Crystal  Symmetry  Theory  Formation energy from the elements [eV/atom]
Gd3Si2S8At  #15  r²SCAN  -1.59
Na2PuBr5  #63  r²SCAN+U  -1.85
ScZrP2  #166  r²SCAN  -1.63
CaAg5In  I-4m2  r²SCAN  -0.19
AuInTe4  #12  r²SCAN+rVV10  -0.15
Rb2ThUS6  P21/c  r²SCAN+rVV10  -1.69
Ca2AgGe  #123  r²SCAN  -0.46
NiTeSe  Pmn21  r²SCAN  -0.23
MgAg2In  P4/mmm  r²SCAN  -0.13
KCd5Cl11  #12  r²SCAN+rVV10  -1.47
Y2Ni4IrGa3  #115  r²SCAN  -0.54
Sc3CrAl3Si2  #189  r²SCAN  -0.59
PuPt2In7  I4/mmm  r²SCAN  -0.47
Sc3O3(AsO4)  #160  r²SCAN  -3.04
C13H8F2O  C2/c  r²SCAN+rVV10  -0.23
HfZrTiNi2Pd2As4  Pm  r²SCAN  -0.82
WCoNi  #44  r²SCAN  0.07
MnGa4Al  #140  r²SCAN  -0.04
Sb3SeI4Cl3  P3m1  r²SCAN+rVV10  -0.57
Li3PaV2S6  #12  r²SCAN  -1.61
CsAgBe2Cl6  #15  r²SCAN+rVV10  -1.59
Mo3Al4Ge2  #5  r²SCAN  -0.25
Mn3Ru4Ga  #47  r²SCAN  -0.20
RbFeNbS3  #11  r²SCAN  -1.17
Ti4PdN2  Cmcm  r²SCAN  -1.33
Tc3Se4F  #2  r²SCAN+rVV10  -0.89
Rb3K3PbBr8  #166  r²SCAN+rVV10  -1.79
Sr2Pt4SnGe3  #115  r²SCAN  -0.83
Li3Tl3CrBr8  #12  r²SCAN+U+rVV10  -1.22
IrAu2Zn5  I4/mmm  r²SCAN  -0.22
Li2TlReCl8  #2  r²SCAN+rVV10  -1.31
AgInGeSe4  #82  r²SCAN+rVV10  -0.42